With r2SCAN, we obtain for TiNiSb (space group F-43m, cubic) a largest atomic moment of 0.47 μB, a magnetisation of 0.00 T, a size of the spin polarisation at Fermi level of 0.00 % and a lead of parallel spins over the best other order of -10 meV per magnetic atom.